HSE06-D3(BJ)//r2SCAN+rVV10 gives the reaction OH* + APTES → C9H22NO3Si* + H2O (APTES = (3-aminopropyl)triethoxysilane) on a-SiO2 (4.1 OH/nm²) (1.45 nm² cell) (remark: not checked against measurements; one patch of a glass that a learned potential made; the slab has a lower form) an energy of the adsorbed products relative to the separated reactants of -1.17 eV, an overall reaction energy, separated reactants to separated products of -0.29 eV and an E_des of the gaseous product of 0.88 eV.

ωB97M-V//ωB97X-D3(BJ) gives gaseous InCl2(OMe) (name: dichloro(methoxo)indium) an energy change of the cation on relaxation from the neutral geometry of -0.79 eV and an anion relaxation energy (E_relaxed − E_neutral geometry) of -1.31 eV.

RPBE//PBE0-D3(BJ) gives the gas-phase reaction Al(dmap)Cl2 → AlHCl2 + CH3N(CH3)CH2C(CH3)O (dmap: 1-dimethylamino-2-propoxide) (remark: the same calculation in ωB97M-V missed its lab check on main-group barriers; the saddle lies below the separated products) a ΔH‡_298 (single step) of 217.4 kJ mol⁻¹.

HSE06 on r2SCAN geometries gives a Ga atom (bonded to 4 O; to 5 O without the defect; 2.41 Å from the defect) at an O vacancy (charge 0; the missing O was bonded to 2 Ga and 2 Zn; nearest metals Ga at 1.4 Å, Zn at 1.6 Å, Zn at 2.3 Å, Ga at 2.4 Å and Zn at 3.5 Å) in amorphous form of InGaZnO4 (remark: such values missed their lab check; a learned potential made the glass) a ⁷¹Ga QCC (C_Q) of 19.5 MHz.

PBE0-D3(BJ) on r2SCAN+rVV10 geometries gives the reaction Si-N + H2O → Si-OH + H-N of one molecule with one Si-N bond in amorphous Si28B24N54C8H10 cell representing SiBCN with 8 at.% H (at one 1.74 Å bond picked as typical, with the attacked Si bonded to 4 N, and the leaving N to 1 B and 2 Si at angles of 116° and 121° to the bond) (remark: the glass is a bond-switching model; this glass's gap and easiest reactions may be those of defects) a calculated supercell bandgap at the Γ point prior to insertion of the molecule of 4.30 eV and a calculated Eg (supercell, Γ, pre-reaction complex) of 4.24 eV.

rev-vdW-DF2//r2SCAN+rVV10 gives the reaction Hf(OtBu)4 → Hf(OtBu)3* + OtBu* (Hf(OtBu)4 = tetrakis(tert-butoxo)hafnium) at a full inhibitor layer of butylphosphonic acid (bound by BuPO3H2 → PC4H10O3* + ½ H2; 5.4 per nm²) on clean Cu(111) (1.48 nm² cell) (remark: not checked against measurements; a structure isn't fully relaxed; a surface atom is drawn up, over an unknown barrier; from a constrained structure, not a true saddle; its electronic state is in doubt) a saddle-point energy relative to the isolated reactants of 3.62 eV, a barrier height measured from the adsorbed state of 4.14 eV and a change in transition-state energy due to the inhibitor (inhibited − uninhibited, most favorable site on each) of 3.97 eV.

harmonic transition-state theory on rev-vdW-DF2 predicts that the reaction Ti(CH3CH(CH3)O)(NH2)* → Ti(CH3CH(CH3)O)(NH)* + H* on N/Ti-terminated TiN(100) (remark: this method missed its lab check on barriers; the barrier may be too low, as DFT didn't follow the whole path) has a 200 °C forward rate constant, log10(k/s⁻¹) of 5.5, a 300 °C forward rate constant, log10(k/s⁻¹) of 6.8, a 400 °C forward rate constant, log10(k/s⁻¹) of 7.7 and a log10 kb (s⁻¹ per site, unit coverages) at 300 °C of 11.7.

CCSD(T)//ωB97X-D3(BJ) gives the loss of one Cu atom from Cu(PH3) to give PH3 in the gas phase (remark: not checked against measurements) a ΔE_diss(0 K) of 0.48 eV.

HISS predicts that O-vacancy defect near the interface of an amorphous HfO2 film on amorphous In3GaZn2O8 (0.0 Å into the amorphous HfO2 from interface 2, total charge +2, reaction: H in the O vacancy + H on a nearby anion → the vacancy + H2) (remark: one path at one site in one model; not checked against measurements) has a barrier height for the reverse reaction of 0.15 eV.

DFT (r2SCAN) predicts that an In atom (with a share of the trapped electrons; neighbours O at 2.19, 2.21, 2.22 and 2.33 Å; nearest metal In at 3.25 Å; 2.2 Å from the defect) at an O vacancy (charge 0; the missing O was bonded to 2 In and 1 Ga; nearest metals In at 2.2 Å, In at 2.3 Å, Ga at 2.9 Å, In at 3.0 Å and Zn at 3.4 Å) in amorphous In-Ga-Zn-O (In:Ga:Zn = 2:3:1) (remark: a learned potential made the glass; it may ionize in a larger cell) has a s-electron gain inside the atomic sphere vs. the same atom with no defect of 0.20.

rev-vdW-DF2 gives Cp adsorbed on Al-terminated γ-TiAl(110) (remark: this method missed its lab check) a formation energy relative to CH4(g) and H2(g) of 5.32 eV.

PBEsol ΔSCF on r2SCAN+rVV10 geometries gives a C atom (in C2H6N; bonded to 3 H and N; one of 2 alike) of the adsorbed product of the step Hf(NMe2)4 → Hf(NMe2)3* + NMe2* on bare GaAs(110) (coverage 0.74 per nm²) (remark: not checked against measurements; the product may have lower forms) a C 1s binding energy shift relative to C bonded to 3 H and one N in gas-phase TDMAH of -0.95 eV.